At the r2SCAN+rVV10 level, Pbcn Mo2C(010) on P212121 BaSiO3(001) (remark: this method failed a lab check: work of separation) shows an ideal work of separation (W_sep) of 1.07 J m⁻².